First-principles data

With HLE16, we obtain for the (11$\bar{2}$0) surface plane of AgLiC$_2$ [P$\bar{6}$m2] (9.4 Å film) an electron affinity of 4.06 eV.